## Y<sub>2</sub>Al(001) in Pnma, No. 62, 4.7 Å thin film
mBEEF results
remark: doubtful: the average over energy may be far from the value at the Fermi level itself, and can even change the other way
density of states N(E) averaged over approximately E<sub>F</sub> ± 0.2 eV: 0.879 states/eV per atom

## Mg<sub>2</sub>Zn<sub>3</sub>Al<sub>2</sub>, (010)-oriented film, ~10 Å thick, indexed on the ordered crystal's axes
r2SCAN results
density of states N(E) averaged over approximately E<sub>F</sub> ± 0.2 eV: 0.413 states/eV per atom

## Ti<sub>2</sub>Ge(101) in P4/nmm, No. 129, 9.7 Å thin film
HSE06 results
density of states N(E) averaged over approximately E<sub>F</sub> ± 0.2 eV: 0.656 states/eV per atom

## NiAu<sub>4</sub> in I4/m, No. 87
AM05 results
density of states N(E) averaged over approximately E<sub>F</sub> ± 0.2 eV: 0.505 states/eV per atom

## La<sub>3</sub>RhAu(110) in Cmcm, No. 63, 11.7 Å thin film
r2SCAN results
density of states N(E) averaged over approximately E<sub>F</sub> ± 0.2 eV: 1.030 states/eV per atom

## Nb<sub>2</sub>Co<sub>3</sub>Zn<sub>2</sub>(0001) in R-3m, No. 166, 6.3 Å thin film
PBEsol results
density of states N(E) averaged over approximately E<sub>F</sub> ± 0.2 eV: 0.468 states/eV per atom
maximum site-projected spin moment: 0.000 Bohr magnetons

## ErCuPb in P6<sub>3</sub>mc, No. 186
r2SCAN results
density of states N(E) averaged over approximately E<sub>F</sub> ± 0.2 eV: 2.013 states/eV per atom
spin polarisation in the vicinity of the Fermi level: -93.78 %
maximum site-projected spin moment: 2.780 Bohr magnetons

## CaYRh<sub>2</sub> in P4/mmm, No. 123
TM results
density of states N(E) averaged over approximately E<sub>F</sub> ± 0.2 eV: 0.368 states/eV per atom
mean Fermi speed: 7.584 10⁵ m/s

## Au<sub>3</sub>In<sub>2</sub>Bi<sub>2</sub>(001) in C2/m, No. 12, 5.7 Å thin film
optB88-vdW results
density of states N(E) averaged over approximately E<sub>F</sub> ± 0.2 eV: 0.338 states/eV per atom

## Cu5Ge in Cmmm
r2SCAN results
density of states N(E) averaged over approximately E<sub>F</sub> ± 0.2 eV: 0.293 states/eV per atom

## ScMoO2 in R-3m, (11-20) surface, 4.5 Å film
r2SCAN results
remark: doubtful: a missing or small moment may come from starting with too little spin, or none
density of states N(E) averaged over approximately E<sub>F</sub> ± 0.2 eV: 0.443 states/eV per atom

## PdNiSb in F-43m, No. 216
WC results
density of states N(E) averaged over approximately E<sub>F</sub> ± 0.2 eV: 0.655 states/eV per atom
mean Fermi speed: 6.543 10⁵ m/s

## Ag4In in R-3m
r2SCAN+D3(BJ) results
remark: doubtful
density of states N(E) averaged over approximately E<sub>F</sub> ± 0.2 eV: 0.315 states/eV per atom

## TaMoSi(100) in Pnma, No. 62, 3.4 Å thin film
r2SCAN results
remark: doubtful
density of states N(E) averaged over approximately E<sub>F</sub> ± 0.2 eV: 0.738 states/eV per atom

## VNiSi(010) in Pnma, No. 62, 5.3 Å thin film
BEEF-vdW results
remark: doubtful
density of states N(E) averaged over approximately E<sub>F</sub> ± 0.2 eV: 0.936 states/eV per atom
spin polarisation in the vicinity of the Fermi level: 14.72 %
maximum site-projected spin moment: 1.307 Bohr magnetons

## MgRuRhSi in F-43m, (110) surface, 12.6 Å film
HSE06 results
remark: doubtful
density of states N(E) averaged over approximately E<sub>F</sub> ± 0.2 eV: 0.293 states/eV per atom

## Co(0001) in P6/mmm, No. 191, 3.2 Å thin film
PBEsol results
density of states N(E) averaged over approximately E<sub>F</sub> ± 0.2 eV: 1.685 states/eV per atom
spin polarisation in the vicinity of the Fermi level: -75.07 %
maximum site-projected spin moment: 1.997 Bohr magnetons

## Mg<sub>4</sub>Ag<sub>3</sub>(100) in I4/mmm, No. 139, 5.0 Å thin film
HSE06 results
remark: doubtful
density of states N(E) averaged over approximately E<sub>F</sub> ± 0.2 eV: 0.311 states/eV per atom

## TiTa2WN4 in P3m1, (11-20) surface, 4.3 Å film
PBEsol results
density of states N(E) averaged over approximately E<sub>F</sub> ± 0.2 eV: 0.841 states/eV per atom

## Ba<sub>4</sub>LaO<sub>5</sub> in I4, No. 79
vdW-DF3-opt1 results
density of states N(E) averaged over approximately E<sub>F</sub> ± 0.2 eV: 0.212 states/eV per atom

## YbAu2 in I4/mmm, (110) surface, 12.9 Å film
HSE06 results
remark: doubtful
density of states N(E) averaged over approximately E<sub>F</sub> ± 0.2 eV: 0.270 states/eV per atom

## ZrAgAl(110) in Cmcm, No. 63, 9.1 Å thin film
r2SCAN results
density of states N(E) averaged over approximately E<sub>F</sub> ± 0.2 eV: 0.717 states/eV per atom

## Fe2Co2Ni in I4mm, (100) surface, 7.4 Å film
HSE06 results
remark: doubtful: the run may have ended in a false, metastable or unconverged electronic or spin state
density of states N(E) averaged over approximately E<sub>F</sub> ± 0.2 eV: 0.321 states/eV per atom
spin polarisation in the vicinity of the Fermi level: -29.84 %
maximum site-projected spin moment: 3.245 Bohr magnetons

## MgYPd(001) in Pnma, No. 62, 8.6 Å thin film
HSE06 results
density of states N(E) averaged over approximately E<sub>F</sub> ± 0.2 eV: 0.644 states/eV per atom